First-principles data

uranium diarsenide (UAs2) [Pnma, No. 62] | AM05 | density of electronic states g(E) within roughly 0.4 eV on either side of the Fermi level 1.951 states/eV per atom | electron spin polarization in an energy window around E_F 74.29 % | largest local magnetic moment (spin contribution) 1.818 μ_B [experiment: UAs2 (tetragonal, P4/nmm): ordered moment = 1.6 μB (for U, neutron diffraction)]
Ni2CoWMoSi4 [C2, No. 5], at a pressure of 16 GPa | HSE06 | density of electronic states g(E) within roughly 0.4 eV on either side of the Fermi level 0.272 states/eV per atom
In2AlCu3Y3 [Ama2, No. 40] | BEEF-vdW | density of electronic states g(E) within roughly 0.4 eV on either side of the Fermi level 0.555 states/eV per atom
SnHfTe4 [P-3m1, No. 164], at a pressure of 4 GPa | LDA | density of electronic states g(E) within roughly 0.4 eV on either side of the Fermi level 0.406 states/eV per atom